DFT results

| compound | space group | theory | remark | result |
|---|---|---|---|---|
| Cr(OH)3 | R-3 | r2SCAN+U | - | electron effective mass in the ab plane 2.1 m_0; conduction-band effective mass along c 2.0 m_0 |
| tetragonal La<sub>2</sub>Pd<sub>4</sub>Pt<sub>2</sub>Ge | I4/mmm, No. 139 | r2SCAN meta-GGA | - | ρλ along the worst axis 47.3 ×10⁻¹⁶ Ω m² |
| Li3BiMnO6 | C2 | r2SCAN+U | - | distance to the convex hull 70 meV atom⁻¹; density 5.42 g/cm^3; formation energy per atom including spin-orbit coupling -1.738 eV per atom |
| BaSrMgRh | R3m | r2SCAN+rVV10 | - | Ba local moment 0.04 μ_B; Sr local moment 0.03 μ_B; Rh local moment 0.05 μ_B |
| cubic K<sub>2</sub>ZrOsO<sub>6</sub> | Fm-3m, No. 225 | r2SCAN meta-GGA | - | calculated band-gap energy (incl. SOC) 0.00 eV |
| In2SiO5 | Pnnm | r2SCAN meta-GGA | - | shear modulus 47.2 GPa; modulus of elasticity 125 GPa; lateral contraction ratio ν 0.32; density 4.90 g/cm^3; B 109 GPa; A<sub>U</sub> 0.55 |
| tetragonal LaRuPN | P4/nmm, No. 129 | r2SCAN meta-GGA | - | spectral width of the hyperbolic regime 0.00 eV; average interband ε₂ between 800 and 2500 nm 2.1 |
| monoclinic BaMnS<sub>3</sub> | C2/c, No. 15 | r2SCAN meta-GGA | - | average Ba Bader charge 1.55 e; average Mn Bader charge 1.34 e; average S Bader charge -0.96 e |
| Sr3Au2Bi2 | C2/m | r2SCAN+rVV10 | - | mean Bader atomic volume of strontium 20.7 Å3; mean Bader atomic volume of gold 31.1 Å3; mean Bader atomic volume of bismuth 46.6 Å3 |
| monoclinic BaCa<sub>2</sub>Pd<sub>2</sub> | C2/m, No. 12 | r2SCAN meta-GGA | - | EFG V<sub>zz</sub> (Ba) -9.06 ×10²¹ V/m²; quadrupole asymmetry parameter for barium 0.81; magnitude of the Ba quadrupole coupling constant 51.7 MHz; highest zero-field quadrupole resonance frequency of the Ba nuclei 28.5 MHz; EFG V<sub>zz</sub> (Ca) -2.51 ×10²¹ V/m²; quadrupole asymmetry parameter for calcium 0.93 |
| EuZn2As2 | P-3m1 | r2SCAN meta-GGA | - | solar-weighted absorptance of an optically thick sample 65 %; VLT (10 nm film) 39 %; spectral width of the hyperbolic regime 0.00 eV; average interband ε₂ between 800 and 2500 nm 5.2 |
| rhombohedral BaCaAu<sub>4</sub>In<sub>2</sub> | R-3m, No. 166 | r2SCAN meta-GGA | - | ρλ along the worst axis 34.6 ×10⁻¹⁶ Ω m² |
| monoclinic Si<sub>3</sub>PH<sub>9</sub> | P2<sub>1</sub>/c, No. 14 | r2SCAN+rVV10 | - | bulk-to-shear modulus ratio 1.56; longitudinal sound velocity v<sub>L</sub> 3.27 km/s; transverse elastic wave velocity v<sub>t</sub> 1.92 km/s; mean sound velocity v<sub>m</sub> 2.13 km/s; θ<sub>D</sub> 266 K; κ<sub>min</sub> 0.70 W m⁻¹ K⁻¹ |
| cubic YScGa<sub>4</sub> | F-43m, No. 216 | r2SCAN meta-GGA | - | partial DOS of Y 4d states at E<sub>F</sub> per eV and Y atom 0.58; partial DOS of Sc 3d states at E<sub>F</sub> per eV and Sc atom 0.69; partial DOS of Ga 4s states at E<sub>F</sub> per eV and Ga atom 0.021; partial DOS of Ga 4p states at E<sub>F</sub> per eV and Ga atom 0.16 |
| monoclinic Pt<sub>3</sub>CuZn | C2/c, No. 15 | r2SCAN meta-GGA | - | Fermi-level density of states 0.42 per eV per atom |
| orthorhombic BaCa<sub>2</sub>MgSe<sub>4</sub> | Cmcm, No. 63 | r2SCAN+rVV10 | - | m<sub>e</sub>*[100] 0.30 m_0; effective electron mass in the b direction 0.53 m_0; conduction-band effective mass along c 0.71 m_0 |
| monoclinic Na<sub>3</sub>AsSO<sub>3</sub>·7H<sub>2</sub>O | P2<sub>1</sub>, No. 4 | r2SCAN meta-GGA | - | effective electron mass in the b direction 0.49 m_0; m<sub>n</sub>* at 17° to the bc-plane normal 0.59 m_0; electron m* at 17° relative to the c axis 0.60 m_0 |
| tetragonal Y<sub>3</sub>CSb | P4/mbm, No. 127 | r2SCAN meta-GGA | metallic, and in good metals electrons carry most of the heat | bulk-to-shear modulus ratio 1.61; longitudinal sound velocity v<sub>L</sub> 5.22 km/s; transverse elastic wave velocity v<sub>t</sub> 3.04 km/s; mean sound velocity v<sub>m</sub> 3.37 km/s; θ<sub>D</sub> 352 K; κ<sub>min</sub> 0.77 W m⁻¹ K⁻¹ |
| orthorhombic CuVS<sub>3</sub> | Pnma, No. 62 | HSE06 hybrid DFT | - | calculated bandgap energy 0.74 eV |
| trigonal Ta<sub>10</sub>Ge<sub>6</sub>C | P-31m, No. 162 | r2SCAN meta-GGA | - | reflectance (λ = 450 nm) 48 %; reflectance (λ = 550 nm) 56 %; reflectance (λ = 633 nm) 56 %; reflectance (λ = 650 nm) 56 % |
| KNaIn2Br6 | R3 | r2SCAN+rVV10 | - | E<sub>form</sub> -1.27 eV per atom |
| Cs2Li3GaS4 | Ibam | r2SCAN meta-GGA | - | cell volume per atom 23.8 Å^3/atom |
| Pb2Zr3S8 | C2/m | r2SCAN+rVV10 | - | bulk elastic modulus 57 GPa |
| orthorhombic Lu(OH)<sub>2</sub>Cl | Pnma, No. 62 | r2SCAN+rVV10 shifted to the HSE06 gap | - | refractive index in the long-wavelength limit 1.83; optical dielectric constant 3.35; n at 589 nm 1.85; static electronic birefringence 0.054; birefringence Δn at 589 nm 0.056; Abbe value 56 |
| triclinic C<sub>6</sub>H<sub>16</sub>N<sub>6</sub>NiS<sub>2</sub> | P-1, No. 2 | HSE06 hybrid DFT | - | calculated direct band gap 3.49 eV; calculated band-gap energy (incl. SOC) 3.43 eV |
| triclinic Cs<sub>2</sub>Cu<sub>2</sub>Sb<sub>2</sub>Se<sub>5</sub> | P-1, No. 2 | r2SCAN+rVV10 | - | nearest-neighbour Cu–Se distance 2.41 Å; nearest-neighbour Sb–Se distance 2.52 Å; nearest-neighbour Cs–Se distance 3.50 Å |
| monoclinic TiMo<sub>2</sub>Te<sub>6</sub> | C2/m, No. 12 | r2SCAN+rVV10 | - | bare intraband plasma frequency ħω_p 1.87 eV; smallest principal value of unscreened ħω_p 1.26 eV; position of the lowest plasmon resonance 18.41 eV; solar-weighted absorptance of an optically thick sample 59 %; VLT (10 nm film) 34 %; spectral width of the hyperbolic regime 0.00 eV |
| monoclinic CeCuS<sub>2</sub> | P2<sub>1</sub>/c, No. 14 | r2SCAN meta-GGA | - | EFG V<sub>zz</sub> (Cu) 2.09 ×10²¹ V/m²; quadrupole asymmetry parameter for copper 0.07; magnitude of the Cu quadrupole coupling constant 11.1 MHz; highest zero-field quadrupole resonance frequency of the Cu nuclei 5.57 MHz |
| orthorhombic SrCaPtAu | Amm2, No. 38 | r2SCAN meta-GGA | metallic, and in good metals electrons carry most of the heat | bulk-to-shear modulus ratio 2.23; longitudinal sound velocity v<sub>L</sub> 3.26 km/s; transverse elastic wave velocity v<sub>t</sub> 1.72 km/s; mean sound velocity v<sub>m</sub> 1.93 km/s; θ<sub>D</sub> 194 K; κ<sub>min</sub> 0.43 W m⁻¹ K⁻¹ |
| hexagonal EuYSi<sub>4</sub>N<sub>7</sub> | P6<sub>3</sub>mc, No. 186 | r2SCAN meta-GGA | - | n-type DOS effective mass 0.56 m_0; 300 K effective density of conduction-band states N<sub>C</sub> 1.1e+19 cm⁻³; separation between the lowest conduction band and the next one of the same spin 0.00 eV; energy distance to the bottom of the conduction band of opposite spin 0.12 eV; hole effective mass 16 m_0; density of states effective mass of holes 11 m_0 |
| cubic SrGe<sub>2</sub>S<sub>5</sub> | Fd-3m, No. 227 | r2SCAN+rVV10 | - | average Sr Bader charge 1.63 e; average Ge Bader charge 1.45 e; average S Bader charge -0.91 e |
| monoclinic Rb<sub>2</sub>YBiSe<sub>4</sub> | P2/m, No. 10 | r2SCAN+rVV10 | - | mean Bader atomic volume of rubidium 28.3 Å3; mean Bader atomic volume of yttrium 15.6 Å3; mean Bader atomic volume of bismuth 23.8 Å3; mean Bader atomic volume of selenium 37.8 Å3 |